gaseous Hf(tBu)Cl3 / PBE0-D3(BJ) / total dipole moment: 1.79 D / orbital energy of the HOMO: -7.22 eV / theoretical frontier orbital energy gap: 5.63 eV / E_ZPE: 323.1 kJ/mol / standard molar entropy at 298 K: 471 J/(mol K) / harmonic wavenumber of the strongest infrared band: 389 cm-1